Simulation summary

At the hybrid DFT (HSE06) level, oxygen vacancy near the a-HfO₂/a-In₂O₃ interface (at a depth of 2.0 Å in amorphous HfO₂ from interface 1, with 3 Hf and 1 In nearest neighbors) (remark: one site in one model; one charge is only metastable; a lower state of another sort isn't counted; not converged with the cell's size; a lower structure may be missing; this method missed its lab check) shows a +2/0 trap level above the valence band edge of amorphous In₂O₃ of 3.18 eV, a thermodynamic transition level (+2/0), energy below the conduction band minimum of amorphous In₂O₃ of -1.14 eV, a +2/0 trap level above the valence band edge of amorphous HfO₂ of 3.46 eV and a thermodynamic transition level (+2/0), energy below the conduction band minimum of amorphous HfO₂ of 2.09 eV.